Simulation summary

Within PBEsol, Mn3VIn2B4 [Cm] is found to have an E_form of -0.26 eV/atom.

Within MACE-MPA-0 (machine-learned potential), PtCrSb2 [P-3m1] is found to have an E_form of -0.21 eV/atom.

AlAs3Ga2 [Cmc21] was studied in r2SCAN, where its E_form equals -0.50 eV/atom.

Ce2ZrO6 [P-3m1] was studied in PBE, where its E_form equals -3.42 eV/atom.

CCo4 [Pm-3m] was studied in LDA (remark: doubtful), where its E_form equals 0.19 eV/atom.

SnSi [Imm2] was studied in PBE, where its E_form equals 0.15 eV/atom.

Within PET-MAD-S 1.6 (machine-learned potential), TaNbW6Si6Ge2 [Fmm2] is found to have an E_form of 0.10 eV/atom.

ZnVF5 [C2/c] was studied in PBEsol, where its E_form equals -2.52 eV/atom.

Within PBEsol, FeTeSe [Pmn21] (remark: doubtful: it includes the strain energy of another functional's geometry) is found to have an E_form of -0.29 eV/atom.

CoNiSi4 [R-3m] was studied in r2SCAN (remark: doubtful: it includes the strain energy of another functional's geometry), where its E_form equals -0.43 eV/atom.

SrSnSe2 [R-3m] was studied in PBE, where its E_form equals -1.21 eV/atom.

HfS2Se2Ti [Pm] was studied in PBEsol (remark: doubtful: it includes the strain energy of another functional's geometry), where its E_form equals -1.40 eV/atom.

Ge2HfSi2Ti [P2] was studied in r2SCAN, where its E_form equals -0.43 eV/atom.

CdCl8Na6 [Fm-3m] was studied in r2SCAN (remark: doubtful: it includes the strain energy of another functional's geometry), where its E_form equals -1.95 eV/atom.

AlAs2Ga5P4 [P3m1] was studied in PBEsol, where its E_form equals -0.38 eV/atom.

Pb2Ru [P42/mnm] was studied in PW91 (remark: doubtful: it includes the strain energy of another functional's geometry), where its E_form equals 0.26 eV/atom.